Computed values

methylated a-SiO<sub>2</sub> (SiOCH model) with 2.8 Si-CH<sub>3</sub> and 1.4 OH per nm², reaction O-H* + Si2H6 → O-SiH3* + SiH4, 10 Pa gas pressure, 1.45 nm² cell
functional: transition-state theory on HSE06-D3(BJ)//r²SCAN+rVV10
remark: r2SCAN+rVV10 missed its lab check on sticking probabilities; one patch of a glass that a learned potential made; the slab may have a lower form; with estimated vibrations
log10 of the net rate per site in s⁻¹ at 150 °C, ignoring competing reactions: -15.3
log10 of the net rate per site in s⁻¹ at 250 °C, ignoring competing reactions: -12.2
log10 of the net rate per site in s⁻¹ at 350 °C, ignoring competing reactions: -10.2
log10 of the net rate per site in s⁻¹ at 450 °C, ignoring competing reactions: -8.6